Simulation summary

BiSiS3 in R-3 was studied in DD-RSH-CAM with spin-orbit coupling, where its theoretical excess of the least direct gap over the band gap by DD-RSH-CAM equals 0.00 eV.
NiSb2O4 in P42/mbc was studied in r2SCAN+U+rVV10, where its formation energy equals -1.43 eV/atom.
L21 Ni2MgSb was studied in r2SCAN+rVV10, where its theoretical band gap equals 0.00 eV.
Within r2SCAN+rVV10, LiSiO4H3 in P1 is found to have a density of 2.07 g/cm³, an energy above competing phases of 58 meV/atom and a cohesive energy of 4.67 eV/atom.